DFT results

Crystal	Space group	System	Functional	Remark	Ionization potential (IP) [eV]
AlGa5Se6	-	sheet	HSE06@PBE	doubtful	6.12
NaBiO2	C2/c	(001) surface, 9.6 Å film	PBE	-	4.54